Computed values

According to r2SCAN+rVV10, a shorted capacitor of wurtzite ZnO (0001) between Mo-ended MoN(0001) electrodes (8 cation planes thick, NiAs-type MoN strained to fit the film, single domain, planes counted from the interface that the polarization points away from) (remark: not checked against measurements; an interface reacted) has a LDOS at EF (cation plane 7) of 0.017 per eV per cation and a LDOS at EF (cation plane 8) of 0.049 per eV per cation.